crystal	symmetry	functional	volume per atom [Å3/atom]
Sr2SeTe	R3m	PBEsol+D3(BJ)	43.3